First-principles data

CoTiSi (space group P4/nmm), at p = 10 GPa
functional: DFT (PBEsol)
cell volume per atom: 12.3 Å³ per atom

YScSe2 (space group R3m)
functional: DFT (PBEsol)
cell volume per atom: 21.5 Å³ per atom

ZnNiPtHf (space group F-43m)
functional: HSE12+SOC
lowest zone-centre optic mode frequency (negative when imaginary): 101.8 cm⁻¹

Ga3AlN2Sb2 (space group Cmm2)
functional: HSE06 hybrid DFT
electronic density of states near the Fermi level (within about 0.4 eV): 0.197 states/eV per atom

Al<sub>2</sub>CuRu<sub>3</sub> (space group P3m1)
functional: HSE12s+SOC
calculated band gap: 0.00 eV

CdI2-type SiS<sub>2</sub> (space group P-3m1), at p = 4.5 GPa
functional: HSE06+D3(BJ)
calculated band gap: 2.00 eV

Nb<sub>2</sub>TiC<sub>2</sub> (space group R-3m)
functional: DFT (PBEsol)
lowest zone-centre optic mode frequency (negative when imaginary): 124.9 cm⁻¹
basal-plane ρ<sub>e</sub>-ph at 300 K: 24.07 μΩ-cm
phonon resistivity ρ<sub>ph</sub> parallel to c at T = 300 K: 27.29 μΩ-cm
electron-phonon mass enhancement parameter λ: 0.207
electronic MFP λ<sub>e</sub> (T = 300 K): 11.97 nm

Pb2CdSn2S5 (space group R-3m), -1.5% biaxial strain in the (0001) plane
functional: WC
strain energy per atom: 3.117 meV/atom
average of the two in-plane principal stresses (tension taken as positive): -1.398 GPa

NbTiC<sub>2</sub> (space group Pmm2)
functional: HSE06 hybrid DFT
electronic density of states near the Fermi level (within about 0.2 eV): 0.553 states/eV per atom
Fermi-surface average of v<sub>F</sub>: 3.415 10⁵ m/s

B4N2PAs (space group P3m1)
functional: PET-OMat-S (machine-learned potential)
single-crystal elastic constant C44: 141.5 GPa
VRH Poisson's ratio: 0.234
empirically predicted hardness H<sub>V</sub>: 18.77 GPa
polycrystalline longitudinal elastic wave velocity v<sub>l</sub>: 9.504 km/s
polycrystalline shear wave velocity: 5.598 km/s
Debye temperature Θ<sub>D</sub> from the average sound velocity: 879.2 K

Al<sub>4</sub>V<sub>2</sub>Sc (space group I4/mmm)
functional: HSE06 hybrid DFT
calculated band gap: 0.00 eV

Hf<sub>2</sub>LaBaO<sub>5</sub> (space group P4/mmm)
functional: PBEsol+U
calculated band gap: 0.00 eV

Sn5Si7 (space group P3m1)
functional: PET-OMAD-S (machine-learned potential)
remark: without LO-TO splitting
ω<sub>max</sub>(Γ): 444 cm⁻¹

NbTa<sub>2</sub>AsP<sub>2</sub> (space group Amm2)
functional: HSE06 hybrid DFT
Debye temperature Θ<sub>D</sub> from the average sound velocity: 471.5 K

RhRuBaP<sub>2</sub> (space group I-4m2)
functional: DFT (PBEsol)
lowest zone-centre optic mode frequency (negative when imaginary): 79.98 cm⁻¹
basal-plane ρ<sub>e</sub>-ph at 300 K: 26.35 μΩ-cm
phonon resistivity ρ<sub>ph</sub> parallel to c at T = 300 K: 65.23 μΩ-cm
electron-phonon mass enhancement parameter λ: 0.367
electronic MFP λ<sub>e</sub> (T = 300 K): 6.586 nm

Ba2CaH6 (space group Fm-3m)
functional: r²SCAN+D3(BJ)
cell volume per atom: 16.7 Å³ per atom

Ga<sub>3</sub>NAs<sub>2</sub> (space group I-4m2), (001) biaxial strain, ε = +1%
functional: r²SCAN0
calculated band gap: 1.16 eV

SnSiS<sub>4</sub> (space group I-4)
functional: r2SCAN meta-GGA
harmonic average of the effective mass of holes over crystal directions: 0.903 m₀
G<sub>H</sub>: 13.89 GPa
VRH-averaged elastic modulus E: 34.35 GPa
single-crystal elastic constant C11: 39.91 GPa
single-crystal elastic constant C12: 0.73 GPa

Cd<sub>3</sub>BeTeS<sub>3</sub> (space group R3m), lattice fixed to that of BeHg<sub>3</sub>TeS<sub>3</sub>
functional: HSE06 hybrid DFT
mean NN distance: 2.348 Å
average distance from the Cd site to its 4 nearest neighbors: 2.633 Å

cubic Li<sub>3</sub>Sb, [110]–[001] shear strain: +3.6%
functional: optPBE-vdW
remark: without LO-TO splitting
ω<sub>max</sub>(Γ): 352 cm⁻¹

V4Mo (space group R-3m), at 12 GPa
functional: DFT (PBEsol)
electronic density of states near the Fermi level (within about 0.2 eV): 1.257 states/eV per atom

MgK<sub>2</sub>C<sub>2</sub>O<sub>6</sub> (space group R-3m)
functional: HSE06 hybrid DFT
calculated smallest valence-to-conduction band gap at the same k-point: 6.080 eV

Al<sub>3</sub>B<sub>2</sub>NAs<sub>4</sub> (space group R3m), lattice fixed to that of Ga<sub>3</sub>B<sub>2</sub>NAs<sub>4</sub>
functional: MACE-MPA-0 (machine-learned potential)
remark: without LO-TO splitting
ω<sub>max</sub>(Γ): 639 cm⁻¹

Pd<sub>2</sub>ScMg<sub>2</sub> (space group C2/m)
functional: HSE06 hybrid DFT
cell volume per atom: 17.7 Å³ per atom

BaPt3Ag2 (space group P6/mmm), on the lattice of BaPt3Cu2
functional: rev-vdW-DF2
electronic density of states near the Fermi level (within about 0.2 eV): 0.523 states/eV per atom

In<sub>2</sub>Zn<sub>6</sub>N (space group Fm-3m)
functional: PET-OMat-S (machine-learned potential)
G<sub>H</sub>: 6.76 GPa
VRH-averaged elastic modulus E: 19.55 GPa
single-crystal elastic constant C11: 73.07 GPa
single-crystal elastic constant C12: 53.00 GPa
single-crystal elastic constant C44: 5.16 GPa
VRH Poisson's ratio: 0.445

Mg<sub>2</sub>Ni<sub>3</sub>W (space group P4/mmm)
functional: SevenNet-0 (machine-learned potential)
remark: doubtful: it relaxed to a cell whose proportions differ from the given one's by over 8%
formation enthalpy: -0.12 eV atom⁻¹

VZrBr<sub>6</sub> (space group P-31m)
functional: HISS
calculated band gap: 3.13 eV

AuTa<sub>2</sub> (space group I4/mcm), lattice fixed to that of Zr<sub>2</sub>Au
functional: r²SCAN+SOC
calculated band gap: 0.00 eV

CuLa<sub>2</sub>Si (space group Pmmm)
functional: MACE-MPA-0 (machine-learned potential)
remark: doubtful: it relaxed to a cell whose proportions differ from the given one's by over 8%
lowest zone-centre optic mode frequency (negative when imaginary): 48.01 cm⁻¹

NiNaO<sub>2</sub> (space group P2<sub>1</sub>/c)
functional: vdW-DF-C09
magnetic moment: 0.25 μB/atom

Al<sub>3</sub>PAsSb (space group C222), -3% [010] uniaxial strain
functional: r2SCAN meta-GGA
cell volume per atom: 23.8 Å³ per atom